When a C atom (in a molecule with no bond to the surface; bonded to 3 H and N; one of 2 alike) of intact adsorbed HNMe2 on α-quartz SiO2(0001) with a geminal silanol density of 9.7 nm⁻² (coverage 0.70 per nm²) is calculated with HSE06 ΔSCF on r2SCAN+rVV10 geometries (remark: its lab check passed, but had no case like this), the C 1s core ionization energy (relative to the vacuum level of the surface with no adsorbate, calibrated using one experimental peak) is 292.40 eV.
We ran PBEsol ΔSCF on r2SCAN+rVV10 geometries on a C atom (bonded to 2 H and C, and to Ga of the surface) of intact adsorbed C2H4 on amorphous InGaZnO4 surface at a coverage of 6.9 OH per nm² (coverage 0.86 per nm²) (remark: its lab check passed, but had no case like this; one small patch, and a learned potential made the glass; the surface is metastable, as it has a lower form; a bond of the surface opens) and found that its C 1s core ionization energy (relative to the vacuum level of the surface with no adsorbate, calibrated using one experimental peak) is 288.74 eV.
We ran r2SCAN ΔSCF on r2SCAN+rVV10 geometries on a C atom (in CH3; bonded to 3 H, and to 2 Ru of the surface) of the adsorbed product of the step AlMe3 → AlMe2* + Me* on clean Ru(0001) (coverage 0.99 per nm²) (remark: its lab check passed, but had no case like this; the product may have lower forms) and found that its carbon 1s electron binding energy below the Fermi level after calibration against a single experimental peak is 283.89 eV.
We ran HSE06 ΔSCF on r2SCAN+rVV10 geometries on a C atom (bonded to 3 H and C; one of 4 alike) of gaseous tetraethoxygermane (Ge(OEt)4) (isolated molecule) and found that its EB(C 1s) (E_vac = 0, calibrated to one experimental line) is 290.46 eV and its ΔBE(C 1s) vs. gas-phase CH4 (reference C bonded to 4 H) is -0.38 eV.